1. LiNi$_2$P$_2$ (lithium nickel phosphide) in I4/mmm, #139, r2SCAN structure: PBEsol + Boltzmann transport with a constant mean free path (remark: not checked against measurements) transverse orbital magnetoresistance ratio averaged over three axes for field times mean free path of 100 T nm 1.1 %, transverse orbital magnetoresistance ratio averaged over three axes for field times mean free path of 1000 T nm 31 %, longitudinal orbital magnetoresistance Δρ/ρ at Bℓ = 100 T nm, averaged over three axes 0.55 %, longitudinal orbital magnetoresistance Δρ/ρ at Bℓ = 1000 T nm, averaged over three axes 16 %
2. TiPtSi (titanium platinum silicide) in Pnma, #62, r2SCAN structure, axes b < a < c: r2SCAN with spin–orbit coupling + Boltzmann transport with a constant mean free path (remark: not checked against measurements) transverse orbital magnetoresistance ratio averaged over three axes for field times mean free path of 100 T nm 4.3 %, transverse orbital magnetoresistance ratio averaged over three axes for field times mean free path of 1000 T nm 180 %, longitudinal orbital magnetoresistance Δρ/ρ at Bℓ = 100 T nm, averaged over three axes 0.80 %, longitudinal orbital magnetoresistance Δρ/ρ at Bℓ = 1000 T nm, averaged over three axes 13 %
3. AlN$_3$Ti$_4$ MAX phase, r2SCAN structure: PBEsol + Boltzmann transport with a constant mean free path (remark: not checked against measurements) transverse orbital magnetoresistance ratio averaged over three axes for field times mean free path of 100 T nm 5.1 %, transverse orbital magnetoresistance ratio averaged over three axes for field times mean free path of 1000 T nm 130 %, longitudinal orbital magnetoresistance Δρ/ρ at Bℓ = 100 T nm, averaged over three axes 1.3 %, longitudinal orbital magnetoresistance Δρ/ρ at Bℓ = 1000 T nm, averaged over three axes 20 %
4. La$_7$Os$_4$C$_9$ (lanthanum osmium carbide) in C2/m, #12, r2SCAN structure, axes b < c < a: LAK + Boltzmann transport with a constant mean free path (remark: not checked against measurements) transverse orbital magnetoresistance ratio averaged over three axes for field times mean free path of 100 T nm 1.9 %, transverse orbital magnetoresistance ratio averaged over three axes for field times mean free path of 1000 T nm 46 %, longitudinal orbital magnetoresistance Δρ/ρ at Bℓ = 100 T nm, averaged over three axes 1.0 %, longitudinal orbital magnetoresistance Δρ/ρ at Bℓ = 1000 T nm, averaged over three axes 30 %
5. PtHg2 in P4/mmm, r2SCAN structure: r2SCAN + Boltzmann transport with a constant mean free path (remark: not checked against measurements; the lattice has imaginary phonons at 295 K in one or more functionals) transverse orbital magnetoresistance ratio averaged over three axes for field times mean free path of 100 T nm 0.43 %, transverse orbital magnetoresistance ratio averaged over three axes for field times mean free path of 1000 T nm 16 %, longitudinal orbital magnetoresistance Δρ/ρ at Bℓ = 100 T nm, averaged over three axes 0.22 %, longitudinal orbital magnetoresistance Δρ/ρ at Bℓ = 1000 T nm, averaged over three axes 8.2 %
6. SrAu2In2 in Pnma, r2SCAN structure, axes b < a < c: r2SCAN + Boltzmann transport with a constant mean free path (remark: not checked against measurements) transverse orbital magnetoresistance ratio averaged over three axes for field times mean free path of 100 T nm 5.7 %, transverse orbital magnetoresistance ratio averaged over three axes for field times mean free path of 1000 T nm 110 %, longitudinal orbital magnetoresistance Δρ/ρ at Bℓ = 100 T nm, averaged over three axes 2.8 %, longitudinal orbital magnetoresistance Δρ/ρ at Bℓ = 1000 T nm, averaged over three axes 35 %
7. intermetallic La$_3$Os in Pnma, #62, r2SCAN structure, axes c < a < b: r2SCAN + Boltzmann transport with a constant mean free path (remark: not checked against measurements) transverse orbital magnetoresistance ratio averaged over three axes for field times mean free path of 100 T nm 7.3 %, transverse orbital magnetoresistance ratio averaged over three axes for field times mean free path of 1000 T nm 130 %, longitudinal orbital magnetoresistance Δρ/ρ at Bℓ = 100 T nm, averaged over three axes 3.8 %, longitudinal orbital magnetoresistance Δρ/ρ at Bℓ = 1000 T nm, averaged over three axes 41 %
8. rock-salt yttrium antimonide in Fm$\bar{3}$m, #225, r2SCAN structure: LAK + Boltzmann transport with a constant mean free path (remark: not checked against measurements; without dispersion, so weakly bound layers or chains may lie too far apart) transverse orbital magnetoresistance ratio averaged over three axes for field times mean free path of 100 T nm 1.8 %, transverse orbital magnetoresistance ratio averaged over three axes for field times mean free path of 1000 T nm 99 %, longitudinal orbital magnetoresistance Δρ/ρ at Bℓ = 100 T nm, averaged over three axes 0.12 %, longitudinal orbital magnetoresistance Δρ/ρ at Bℓ = 1000 T nm, averaged over three axes 1.7 %
9. Pt$_5$HgP (platinum mercury phosphide) in P4/mmm, #123, r2SCAN structure: PBEsol + Boltzmann transport with a constant mean free path (remark: not checked against measurements) transverse orbital magnetoresistance ratio averaged over three axes for field times mean free path of 100 T nm 1.8 %, transverse orbital magnetoresistance ratio averaged over three axes for field times mean free path of 1000 T nm 40 %, longitudinal orbital magnetoresistance Δρ/ρ at Bℓ = 100 T nm, averaged over three axes 0.55 %, longitudinal orbital magnetoresistance Δρ/ρ at Bℓ = 1000 T nm, averaged over three axes 13 %
10. intermetallic YAuSn in P6$_3$mc, #186, r2SCAN structure: PBEsol + Boltzmann transport with a constant mean free path (remark: not checked against measurements) transverse orbital magnetoresistance ratio averaged over three axes for field times mean free path of 100 T nm 1.4 %, transverse orbital magnetoresistance ratio averaged over three axes for field times mean free path of 1000 T nm 86 %, longitudinal orbital magnetoresistance Δρ/ρ at Bℓ = 100 T nm, averaged over three axes 0.25 %, longitudinal orbital magnetoresistance Δρ/ρ at Bℓ = 1000 T nm, averaged over three axes 8.1 %
11. Y$_5$Ge$_4$ (yttrium germanide) in Cmce, #64, r2SCAN structure, axes b < c < a: LAK + Boltzmann transport with a constant mean free path (remark: not checked against measurements) transverse orbital magnetoresistance ratio averaged over three axes for field times mean free path of 100 T nm 1.3 %, transverse orbital magnetoresistance ratio averaged over three axes for field times mean free path of 1000 T nm 45 %, longitudinal orbital magnetoresistance Δρ/ρ at Bℓ = 100 T nm, averaged over three axes 0.91 %, longitudinal orbital magnetoresistance Δρ/ρ at Bℓ = 1000 T nm, averaged over three axes 23 %
12. NbNiAs2 in Pnma, r2SCAN structure, axes b < a < c: LAK + Boltzmann transport with a constant mean free path (remark: not checked against measurements) transverse orbital magnetoresistance ratio averaged over three axes for field times mean free path of 100 T nm 2.0 %, transverse orbital magnetoresistance ratio averaged over three axes for field times mean free path of 1000 T nm 53 %, longitudinal orbital magnetoresistance Δρ/ρ at Bℓ = 100 T nm, averaged over three axes 1.0 %, longitudinal orbital magnetoresistance Δρ/ρ at Bℓ = 1000 T nm, averaged over three axes 24 %
13. intermetallic Pd$_{13}$Tl$_9$ in P$\bar{3}$m1, #164, r2SCAN structure: PBEsol + Boltzmann transport with a constant mean free path (remark: not checked against measurements) transverse orbital magnetoresistance ratio averaged over three axes for field times mean free path of 100 T nm 6.7 %, transverse orbital magnetoresistance ratio averaged over three axes for field times mean free path of 1000 T nm 95 %, longitudinal orbital magnetoresistance Δρ/ρ at Bℓ = 100 T nm, averaged over three axes 3.6 %, longitudinal orbital magnetoresistance Δρ/ρ at Bℓ = 1000 T nm, averaged over three axes 37 %
14. Zr$_2$NiP (zirconium nickel phosphide) in P2$_1$/m, #11, r2SCAN structure, axes b < a < c: HSE06 + Boltzmann transport with a constant mean free path (remark: not checked against measurements) transverse orbital magnetoresistance ratio averaged over three axes for field times mean free path of 100 T nm 1.6 %, transverse orbital magnetoresistance ratio averaged over three axes for field times mean free path of 1000 T nm 39 %, longitudinal orbital magnetoresistance Δρ/ρ at Bℓ = 100 T nm, averaged over three axes 0.67 %, longitudinal orbital magnetoresistance Δρ/ρ at Bℓ = 1000 T nm, averaged over three axes 18 %
15. intermetallic HfAuGa in P$\bar{6}$m2, #187, r2SCAN structure: r2SCAN with spin–orbit coupling + Boltzmann transport with a constant mean free path (remark: not checked against measurements) transverse orbital magnetoresistance ratio averaged over three axes for field times mean free path of 100 T nm 0.80 %, transverse orbital magnetoresistance ratio averaged over three axes for field times mean free path of 1000 T nm 41 %, longitudinal orbital magnetoresistance Δρ/ρ at Bℓ = 100 T nm, averaged over three axes 0.32 %, longitudinal orbital magnetoresistance Δρ/ρ at Bℓ = 1000 T nm, averaged over three axes 12 %
16. Sr$_2$PbGe$_2$ (strontium lead germanide) in Cmmm, #65, r2SCAN structure, axes a < c < b: r2SCAN + Boltzmann transport with a constant mean free path (remark: not checked against measurements) transverse orbital magnetoresistance ratio averaged over three axes for field times mean free path of 100 T nm 1.9 %, transverse orbital magnetoresistance ratio averaged over three axes for field times mean free path of 1000 T nm 46 %, longitudinal orbital magnetoresistance Δρ/ρ at Bℓ = 100 T nm, averaged over three axes 0.36 %, longitudinal orbital magnetoresistance Δρ/ρ at Bℓ = 1000 T nm, averaged over three axes 6.7 %
17. Lu3Ir2Ge3 in Cmcm, r2SCAN structure, axes a < b < c: PBEsol + Boltzmann transport with a constant mean free path (remark: not checked against measurements) transverse orbital magnetoresistance ratio averaged over three axes for field times mean free path of 100 T nm 1.4 %, transverse orbital magnetoresistance ratio averaged over three axes for field times mean free path of 1000 T nm 39 %, longitudinal orbital magnetoresistance Δρ/ρ at Bℓ = 100 T nm, averaged over three axes 0.49 %, longitudinal orbital magnetoresistance Δρ/ρ at Bℓ = 1000 T nm, averaged over three axes 9.0 %
18. LaAuSn in P63mc, r2SCAN structure: PBEsol + Boltzmann transport with a constant mean free path (remark: not checked against measurements; its Fermi surface is small, so slight doping could change this greatly) transverse orbital magnetoresistance ratio averaged over three axes for field times mean free path of 100 T nm 2.2 %, transverse orbital magnetoresistance ratio averaged over three axes for field times mean free path of 1000 T nm 88 %, longitudinal orbital magnetoresistance Δρ/ρ at Bℓ = 100 T nm, averaged over three axes 0.48 %, longitudinal orbital magnetoresistance Δρ/ρ at Bℓ = 1000 T nm, averaged over three axes 10 %
19. LaIr$_4$B$_4$ (lanthanum iridium boride) in P4$_2$/n, #86, r2SCAN structure: r2SCAN + Boltzmann transport with a constant mean free path (remark: not checked against measurements) transverse orbital magnetoresistance ratio averaged over three axes for field times mean free path of 100 T nm 2.1 %, transverse orbital magnetoresistance ratio averaged over three axes for field times mean free path of 1000 T nm 51 %, longitudinal orbital magnetoresistance Δρ/ρ at Bℓ = 100 T nm, averaged over three axes 1.1 %, longitudinal orbital magnetoresistance Δρ/ρ at Bℓ = 1000 T nm, averaged over three axes 29 %
20. Ba$_3$Ge$_5$ (barium germanide) in Cmcm, #63, r2SCAN structure, axes b < a < c: PBEsol + Boltzmann transport with a constant mean free path (remark: not checked against measurements) transverse orbital magnetoresistance ratio averaged over three axes for field times mean free path of 100 T nm 2.4 %, transverse orbital magnetoresistance ratio averaged over three axes for field times mean free path of 1000 T nm 58 %, longitudinal orbital magnetoresistance Δρ/ρ at Bℓ = 100 T nm, averaged over three axes 1.2 %, longitudinal orbital magnetoresistance Δρ/ρ at Bℓ = 1000 T nm, averaged over three axes 19 %
21. intermetallic Lu$_2$Au$_2$In in P4/mbm, #127, r2SCAN structure: LAK + Boltzmann transport with a constant mean free path (remark: not checked against measurements) transverse orbital magnetoresistance ratio averaged over three axes for field times mean free path of 100 T nm 3.2 %, transverse orbital magnetoresistance ratio averaged over three axes for field times mean free path of 1000 T nm 64 %, longitudinal orbital magnetoresistance Δρ/ρ at Bℓ = 100 T nm, averaged over three axes 2.2 %, longitudinal orbital magnetoresistance Δρ/ρ at Bℓ = 1000 T nm, averaged over three axes 28 %
22. intermetallic Au$_2$TiAl in Fm$\bar{3}$m, #225, r2SCAN structure: HSE06 + Boltzmann transport with a constant mean free path (remark: not checked against measurements; the lattice has imaginary phonons at 295 K in one or more functionals) transverse orbital magnetoresistance ratio averaged over three axes for field times mean free path of 100 T nm 0.40 %, transverse orbital magnetoresistance ratio averaged over three axes for field times mean free path of 1000 T nm 6.6 %, longitudinal orbital magnetoresistance Δρ/ρ at Bℓ = 100 T nm, averaged over three axes 0.36 %, longitudinal orbital magnetoresistance Δρ/ρ at Bℓ = 1000 T nm, averaged over three axes 6.3 %
23. TaPtTe$_5$ (tantalum platinum telluride) in Cmcm, #63, r2SCAN structure, axes a < b < c: r2SCAN with spin–orbit coupling + Boltzmann transport with a constant mean free path (remark: not checked against measurements; without dispersion, so weakly bound layers or chains may lie too far apart) transverse orbital magnetoresistance ratio averaged over three axes for field times mean free path of 100 T nm 2.6 %, transverse orbital magnetoresistance ratio averaged over three axes for field times mean free path of 1000 T nm 81 %, longitudinal orbital magnetoresistance Δρ/ρ at Bℓ = 100 T nm, averaged over three axes 0.98 %, longitudinal orbital magnetoresistance Δρ/ρ at Bℓ = 1000 T nm, averaged over three axes 11 %
24. Ba$_3$CrN$_3$ (barium chromium nitride) in P6$_3$/m, #176, r2SCAN structure: r2SCAN with spin–orbit coupling + Boltzmann transport with a constant mean free path (remark: not checked against measurements; the structure isn't fully relaxed) transverse orbital magnetoresistance ratio averaged over three axes for field times mean free path of 100 T nm 2.7 %, transverse orbital magnetoresistance ratio averaged over three axes for field times mean free path of 1000 T nm 57 %, longitudinal orbital magnetoresistance Δρ/ρ at Bℓ = 100 T nm, averaged over three axes 1.6 %, longitudinal orbital magnetoresistance Δρ/ρ at Bℓ = 1000 T nm, averaged over three axes 14 %
25. NbNiB (niobium nickel boride) in Cmcm, #63, r2SCAN structure, axes c < a < b: PBEsol + Boltzmann transport with a constant mean free path (remark: not checked against measurements) transverse orbital magnetoresistance ratio averaged over three axes for field times mean free path of 100 T nm 1.4 %, transverse orbital magnetoresistance ratio averaged over three axes for field times mean free path of 1000 T nm 45 %, longitudinal orbital magnetoresistance Δρ/ρ at Bℓ = 100 T nm, averaged over three axes 0.52 %, longitudinal orbital magnetoresistance Δρ/ρ at Bℓ = 1000 T nm, averaged over three axes 11 %
26. L12 Ni$_3$Sn in Pm$\bar{3}$m, #221, r2SCAN structure: LAK + Boltzmann transport with a constant mean free path (remark: not checked against measurements) transverse orbital magnetoresistance ratio averaged over three axes for field times mean free path of 100 T nm 0.91 %, transverse orbital magnetoresistance ratio averaged over three axes for field times mean free path of 1000 T nm 34 %, longitudinal orbital magnetoresistance Δρ/ρ at Bℓ = 100 T nm, averaged over three axes 0.17 %, longitudinal orbital magnetoresistance Δρ/ρ at Bℓ = 1000 T nm, averaged over three axes 2.5 %
27. barium monogermanide (BaGe) in Cmcm, #63, r2SCAN structure, axes c < a < b: r2SCAN with spin–orbit coupling + Boltzmann transport with a constant mean free path (remark: not checked against measurements) transverse orbital magnetoresistance ratio averaged over three axes for field times mean free path of 100 T nm 2.7 %, transverse orbital magnetoresistance ratio averaged over three axes for field times mean free path of 1000 T nm 140 %, longitudinal orbital magnetoresistance Δρ/ρ at Bℓ = 100 T nm, averaged over three axes 0.25 %, longitudinal orbital magnetoresistance Δρ/ρ at Bℓ = 1000 T nm, averaged over three axes 4.2 %
28. Zr5Sn3Se in P63/mcm, r2SCAN structure: r2SCAN + Boltzmann transport with a constant mean free path (remark: not checked against measurements) transverse orbital magnetoresistance ratio averaged over three axes for field times mean free path of 100 T nm 2.7 %, transverse orbital magnetoresistance ratio averaged over three axes for field times mean free path of 1000 T nm 68 %, longitudinal orbital magnetoresistance Δρ/ρ at Bℓ = 100 T nm, averaged over three axes 1.2 %, longitudinal orbital magnetoresistance Δρ/ρ at Bℓ = 1000 T nm, averaged over three axes 26 %
29. Ni3Sn-type Ni$_3$Zr, r2SCAN structure: HSE06 + Boltzmann transport with a constant mean free path (remark: not checked against measurements) transverse orbital magnetoresistance ratio averaged over three axes for field times mean free path of 100 T nm 1.5 %, transverse orbital magnetoresistance ratio averaged over three axes for field times mean free path of 1000 T nm 47 %, longitudinal orbital magnetoresistance Δρ/ρ at Bℓ = 100 T nm, averaged over three axes 0.55 %, longitudinal orbital magnetoresistance Δρ/ρ at Bℓ = 1000 T nm, averaged over three axes 11 %
30. MoSi2-type Ti2Zn in I4/mmm, r2SCAN structure: PBEsol + Boltzmann transport with a constant mean free path (remark: not checked against measurements) transverse orbital magnetoresistance ratio averaged over three axes for field times mean free path of 100 T nm 0.47 %, transverse orbital magnetoresistance ratio averaged over three axes for field times mean free path of 1000 T nm 22 %, longitudinal orbital magnetoresistance Δρ/ρ at Bℓ = 100 T nm, averaged over three axes 0.22 %, longitudinal orbital magnetoresistance Δρ/ρ at Bℓ = 1000 T nm, averaged over three axes 10 %
31. TaRuP (tantalum ruthenium phosphide) in Pnma, #62, r2SCAN structure, axes b < a < c: r2SCAN + Boltzmann transport with a constant mean free path (remark: not checked against measurements) transverse orbital magnetoresistance ratio averaged over three axes for field times mean free path of 100 T nm 1.7 %, transverse orbital magnetoresistance ratio averaged over three axes for field times mean free path of 1000 T nm 61 %, longitudinal orbital magnetoresistance Δρ/ρ at Bℓ = 100 T nm, averaged over three axes 0.58 %, longitudinal orbital magnetoresistance Δρ/ρ at Bℓ = 1000 T nm, averaged over three axes 11 %
32. Heusler CuRh$_2$Sn, r2SCAN structure: PBEsol + Boltzmann transport with a constant mean free path (remark: not checked against measurements) transverse orbital magnetoresistance ratio averaged over three axes for field times mean free path of 100 T nm 0.43 %, transverse orbital magnetoresistance ratio averaged over three axes for field times mean free path of 1000 T nm 16 %, longitudinal orbital magnetoresistance Δρ/ρ at Bℓ = 100 T nm, averaged over three axes 0.069 %, longitudinal orbital magnetoresistance Δρ/ρ at Bℓ = 1000 T nm, averaged over three axes 1.7 %